First-principles data

PBE+D3(BJ) gives AuO2 (space group #63) (ε_[100] = +1.6%, uniaxial) a longest O bond length in the first coordination shell of 1.997 angstrom and an average transverse strain of -0.988 %.

DFT (PBEsol) gives M'-GdTaO4 (+1% (001) biaxial strain) a longest O bond length in the first coordination shell of 1.994 angstrom and a (001) out-of-plane strain of -0.706 %.